We ran DFT (r2SCAN) on tetragonal Ca8InN4 (I4/m) and found that its local magnetic moment on In is 0.11 μ_B and its local magnetic moment on N is 0.03 μ_B.
When monoclinic Ti4Mn2Zn3C3 (C2/c) is calculated with DFT (r2SCAN), the local magnetic moment on Mn is 2.74 μ_B.